| Compound | Symmetry | System | Theory | Remark | Result |
|---|---|---|---|---|---|
| Cd2 Pb1 Se1 Te2 | Cm, #8 | under uniaxial strain of -0.75% in the [010] direction | PET-OMAD-S (machine-learned potential) | - | ΔE vs. the undeformed cell 0.197 meV/atom; longitudinal stress in uniaxial tension (+) or compression (−) -0.233 GPa |
| delafossite CuAlO2 | R-3m, #166 | +1% biaxial strain parallel to (10-10) | DFT (LDA) | - | ΔE vs. the undeformed cell 3.073 meV/atom; average in-plane normal stress (+ tensile, − compressive) 5.045 GPa |
| orthorhombic InVO4 | - | under uniaxial strain of -1.6% in the [100] direction | DFT (PBEsol) | - | ΔE vs. the undeformed cell 1.541 meV/atom; longitudinal stress in uniaxial tension (+) or compression (−) -2.252 GPa |
| HfRhNiCu | Pmmm | +1.6% biaxial strain in the (001) plane | hybrid DFT (HSE06) | doubtful | ΔE vs. the undeformed cell 6.154 meV/atom |
| CaO2 | Immm | -0.75% biaxial strain in the (100) plane | DFT (r2SCAN) | - | ΔE vs. the undeformed cell 0.955 meV/atom; average in-plane normal stress (+ tensile, − compressive) -1.276 GPa |
| Pb3SnSe3Te | R3m | -3% biaxial strain in the (0001) plane | DFT (LDA) | - | ΔE vs. the undeformed cell 12.80 meV/atom; average in-plane normal stress (+ tensile, − compressive) -2.429 GPa |
| LiCaCoH6 | F-43m | +1% biaxial strain in the (110) plane | DFT (r2SCAN) | - | ΔE vs. the undeformed cell 0.496 meV/atom; average in-plane normal stress (+ tensile, − compressive) 0.906 GPa |
| Al4 In2 P3 Sb3 | P3m1, #156 | -3% biaxial strain parallel to (11-20) | MACE-MPA-0 (machine-learned potential) | - | ΔE vs. the undeformed cell 16.59 meV/atom; average in-plane normal stress (+ tensile, − compressive) -3.361 GPa |
| Ca2HgF6 | Immm | -1.2% biaxial strain in the (001) plane | DFT (PBEsol) | - | ΔE vs. the undeformed cell 1.623 meV/atom; average in-plane normal stress (+ tensile, − compressive) -1.618 GPa |
| ordered AlP0.2Sb0.8 | I-4, #82 | (001) plane strained biaxially by +2.4%, remaining dimensions unchanged | LAK | - | ΔE vs. the undeformed cell 13.06 meV/atom; average in-plane normal stress (+ tensile, − compressive) 2.907 GPa |
| rock-salt PbSe | Fm-3m | -1.2% biaxial strain in the (110) plane | DFT (PBEsol) | - | ΔE vs. the undeformed cell 2.707 meV/atom; average in-plane normal stress (+ tensile, − compressive) -1.269 GPa |
| InGaN2 | P3m1 | -1% uniaxial strain along [0001] | DFT (r2SCAN) | - | ΔE vs. the undeformed cell 1.299 meV/atom; longitudinal stress in uniaxial tension (+) or compression (−) -2.724 GPa |